Within r2SCAN meta-GGA, CaSn5 [Cmmm] is found to have a number of electrons in occupied 5s states per Sn atom of 1.6, a centroid of the occupied Sn 5s PDOS (EF = 0) of -6.86 eV, a number of electrons in occupied 5p states per Sn atom of 2.6 and a centroid of the occupied Sn 5p PDOS (EF = 0) of -2.79 eV.
Within r2SCAN+U, RaEu2NiO5 [Immm] is found to have a number of electrons in occupied 2p states per O atom of 5.0 and an occupied O 2p band centre relative to the VBM of -2.32 eV.
Within r2SCAN meta-GGA, ZrMnTlS3 [Cmcm, no. 63] is found to have a number of electrons in occupied 3p states per S atom of 4.7 and a centroid of the occupied S 3p PDOS (EF = 0) of -4.25 eV.
NiFeMo [C2/m, no. 12] was studied in r2SCAN meta-GGA, where its elastic stiffness C11 equals 329 GPa, its elastic stiffness C12 equals 194 GPa, its elastic stiffness C13 equals 122 GPa, its elastic stiffness C22 equals 345 GPa, its elastic stiffness C23 equals 124 GPa and its elastic stiffness C33 equals 409 GPa.
Within r2SCAN meta-GGA, NiTaGe [Pnma, no. 62] is found to have an ωp of 2.89 eV, an RMS Fermi velocity of 3.22 ×10⁵ m/s, a ρ0 × λ of 19.6 ×10⁻¹⁶ Ω m², a lowest Drude plasma frequency of 2.60 eV, a largest principal value of ωp of 3.38 eV and a ρλ along the most favorable axis of 14.3 ×10⁻¹⁶ Ω m².
Al2Pd2Ba [I4/mmm, no. 139] was studied in r2SCAN meta-GGA, where its Ba 5d contribution to N(EF) in states per eV per Ba atom equals 0.48, its Pd 4d contribution to N(EF) in states per eV per Pd atom equals 0.20 and its Al 3p contribution to N(EF) in states per eV per Al atom equals 0.48.
Within r2SCAN meta-GGA, Ga4Au4Sr3 [Immm, no. 71] is found to have an ωp of 4.25 eV, an RMS Fermi velocity of 5.66 ×10⁵ m/s, a ρ0 × λ of 16.8 ×10⁻¹⁶ Ω m², a lowest Drude plasma frequency of 3.17 eV, a largest principal value of ωp of 4.76 eV and a ρλ along the most favorable axis of 13.1 ×10⁻¹⁶ Ω m².
Within r2SCAN meta-GGA, MgZn2-type Re2Zr is found to have a Zr 4d contribution to N(EF) in states per eV per Zr atom of 0.62 and a Re 5d contribution to N(EF) in states per eV per Re atom of 0.73.
AgCa2F6 [P42/mnm, no. 136] was studied in r2SCAN meta-GGA, where its n-type DOS effective mass equals 30 m0, its 300 K effective density of conduction-band states NC equals 4e+21 cm⁻³, its spacing of the two lowest conduction bands in the spin channel of the CBM equals 0.00 eV, its mh* (DOS) equals 38 m0, its NV (300 K) equals 5.8e+21 cm⁻³ and its spacing between the uppermost valence band and the next one of like spin equals 0.00 eV.
Within HSE06 hybrid DFT, beta-beryllium dichloride is found to have a calculated energy gap of 7.82 eV.
TiSr2GeO6 [Fm-3m, no. 225] was studied in r2SCAN with spin–orbit coupling, where its valence-band split-off energy equals 0.019 eV, its valence-band spin-splitting energy equals 0.00 meV, its valence-band linear Rashba/Dresselhaus spin-splitting coefficient equals 0.00 eV Å, its conduction-band split-off energy equals 0.028 eV and its energy separation of the spin-split conduction bands equals 0.00 meV.
Within HSE06 hybrid DFT, AlTi2V2S8 [Imm2] is found to have a calculated direct gap Eg^dir of 1.01 eV.